Crystal & Case & Functional & Remark & Lower limit of log10 of the uptake rate on W(110) over that on Si3N4 (150 °C) & Lower limit of log10 of the uptake rate on W(110) over that on Si3N4 (250 °C) & Lower limit of log10 of the uptake rate on W(110) over that on Si3N4 (350 °C) & Upper limit of log10 of the uptake rate on W(110) over that on Si3N4 (150 °C) & Upper limit of log10 of the uptake rate on W(110) over that on Si3N4 (250 °C) & Upper limit of log10 of the uptake rate on W(110) over that on Si3N4 (350 °C) \\
\hline
bare W(110) vs. amorphous Si$_{3}$N$_{4}$ (4.3 nm⁻² NH$_{2}$, 4.3 nm⁻² NH) & initial uptake of bis(tert-butylimido)bis(dimethylamido)molybdenum after the inhibitor acetylacetone (enol) (100 Pa; a full layer wherever it stays), precursor partial pressure 10 Pa & transition-state theory on optB88-vdW//r2SCAN+rVV10 (no better than guessing on published processes) & r2SCAN+rVV10 missed its lab check on sticking probabilities; first steps on ideal surfaces, not a film's selectivity; one patch of a glass that a learned potential made; the limits are for a further step that takes 1 s or no time; the slab has a lower form; this approach missed its lab check on selectivity; uptake on W(110) is rough & 19.5 & 13.6 & 11.0 & 41.5 & 33.3 & 27.8 \\